{"formula": "Zn2SiSe4", "sg": "I-42m", "xc": "G0W0@r²SCAN (with r²SCAN's spin-orbit coupling added)", "calculated lowest direct G₀W₀ quasiparticle gap including SOC [eV]": 3.61, "calculated energy difference between the lowest direct and fundamental quasiparticle gaps (G₀W₀ including spin–orbit coupling) [eV]": 0.00}
{"formula": "In4AsP3", "sg": "Pmn2_1", "xc": "G0W0@r²SCAN (with r²SCAN's spin-orbit coupling added)", "calculated lowest direct G₀W₀ quasiparticle gap including SOC [eV]": 1.18, "calculated energy difference between the lowest direct and fundamental quasiparticle gaps (G₀W₀ including spin–orbit coupling) [eV]": 0.00}
{"formula": "Li2InAlSi2", "sg": "I-42d", "xc": "G0W0@r²SCAN (with r²SCAN's spin-orbit coupling added)", "calculated lowest direct G₀W₀ quasiparticle gap including SOC [eV]": 0.65, "calculated energy difference between the lowest direct and fundamental quasiparticle gaps (G₀W₀ including spin–orbit coupling) [eV]": 0.00}
{"formula": "w-BN", "sg": "P63mc", "xc": "G0W0@r²SCAN", "calculated lowest direct G₀W₀ quasiparticle gap including SOC [eV]": 10.81, "calculated energy difference between the lowest direct and fundamental quasiparticle gaps (G₀W₀ including spin–orbit coupling) [eV]": 3.44}
{"formula": "carborundum (SiC)", "sg": "P6_3", "xc": "G0W0@r²SCAN", "calculated lowest direct G₀W₀ quasiparticle gap including SOC [eV]": 4.24, "calculated energy difference between the lowest direct and fundamental quasiparticle gaps (G₀W₀ including spin–orbit coupling) [eV]": 0.52}
{"formula": "Ga5AsTe4", "sg": "R3m", "xc": "G0W0@r²SCAN (with r²SCAN's spin-orbit coupling added)", "calculated lowest direct G₀W₀ quasiparticle gap including SOC [eV]": 1.53, "calculated energy difference between the lowest direct and fundamental quasiparticle gaps (G₀W₀ including spin–orbit coupling) [eV]": 0.58}
{"formula": "ZnHfN2", "sg": "P3m1", "xc": "G0W0@r²SCAN (with r²SCAN's spin-orbit coupling added)", "calculated lowest direct G₀W₀ quasiparticle gap including SOC [eV]": 3.68, "calculated energy difference between the lowest direct and fundamental quasiparticle gaps (G₀W₀ including spin–orbit coupling) [eV]": 0.33}
{"formula": "AlNb3O6", "sg": "P6_322", "xc": "G0W0@r²SCAN (with r²SCAN's spin-orbit coupling added)", "calculated lowest direct G₀W₀ quasiparticle gap including SOC [eV]": 2.28, "calculated energy difference between the lowest direct and fundamental quasiparticle gaps (G₀W₀ including spin–orbit coupling) [eV]": 0.19}
{"formula": "MoTeSe", "sg": "Pm", "xc": "G0W0@r²SCAN (with r²SCAN's spin-orbit coupling added)", "calculated lowest direct G₀W₀ quasiparticle gap including SOC [eV]": 1.39, "calculated energy difference between the lowest direct and fundamental quasiparticle gaps (G₀W₀ including spin–orbit coupling) [eV]": 0.18}
{"formula": "In4Te7Se3", "sg": "Pm", "xc": "G0W0@r²SCAN (with r²SCAN's spin-orbit coupling added)", "calculated lowest direct G₀W₀ quasiparticle gap including SOC [eV]": 1.81, "calculated energy difference between the lowest direct and fundamental quasiparticle gaps (G₀W₀ including spin–orbit coupling) [eV]": 0.04}
{"formula": "Zn12GaAl3Sb8Te10", "sg": "P1", "xc": "G0W0@r²SCAN (with r²SCAN's spin-orbit coupling added)", "calculated lowest direct G₀W₀ quasiparticle gap including SOC [eV]": 1.78, "calculated energy difference between the lowest direct and fundamental quasiparticle gaps (G₀W₀ including spin–orbit coupling) [eV]": 0.07}
{"formula": "CaGaB2O5(OH)", "sg": "Pna2_1", "xc": "G0W0@r²SCAN (with r²SCAN's spin-orbit coupling added)", "calculated lowest direct G₀W₀ quasiparticle gap including SOC [eV]": 7.51, "calculated energy difference between the lowest direct and fundamental quasiparticle gaps (G₀W₀ including spin–orbit coupling) [eV]": 0.04}
{"formula": "B3 beryllium telluride", "xc": "G0W0@r²SCAN (with r²SCAN's spin-orbit coupling added)", "calculated lowest direct G₀W₀ quasiparticle gap including SOC [eV]": 4.74, "calculated energy difference between the lowest direct and fundamental quasiparticle gaps (G₀W₀ including spin–orbit coupling) [eV]": 1.80}
{"formula": "MgBeTe2", "sg": "I-42d", "xc": "G0W0@r²SCAN (with r²SCAN's spin-orbit coupling added)", "calculated lowest direct G₀W₀ quasiparticle gap including SOC [eV]": 3.27, "calculated energy difference between the lowest direct and fundamental quasiparticle gaps (G₀W₀ including spin–orbit coupling) [eV]": 0.00}
{"formula": "thallium metaniobate (TlNbO3)", "sg": "P4mm", "xc": "G0W0@r²SCAN (with r²SCAN's spin-orbit coupling added)", "calculated lowest direct G₀W₀ quasiparticle gap including SOC [eV]": 3.93, "calculated energy difference between the lowest direct and fundamental quasiparticle gaps (G₀W₀ including spin–orbit coupling) [eV]": 1.28}
{"formula": "SrS2O6", "sg": "R-3", "xc": "G0W0@r²SCAN (with r²SCAN's spin-orbit coupling added)", "calculated lowest direct G₀W₀ quasiparticle gap including SOC [eV]": 8.58, "calculated energy difference between the lowest direct and fundamental quasiparticle gaps (G₀W₀ including spin–orbit coupling) [eV]": 0.09}